compound	space group	functional	remark	magnetic moment [Bohr magnetons per atom]	expt.
tetragonal dicobalt boride (Co2B)	I4/mcm, No. 140	PBE0	-	1.0	saturation moment per atom = 0.507 μB (printed per 3d atom)
Ba3Cr2O8	R-3m	revPBE	-	0.2	-
hexagonal barium manganite (BaMnO3)	P63mc, No. 186	PBE0	in its own antiferromagnetic order	0.0	-
cubic zinc chromite (ZnCr2O4)	Fd-3m, No. 227	BLYP	in its own antiferromagnetic order	0.0	-